Simulation summary

1. NiMo7 (P4/mmm), using the TiMo7 cell parameters: DFT (PBEsol) near-Fermi-level density of states (DOS, window half-width ≈ 0.2 eV) 0.894 states/eV per atom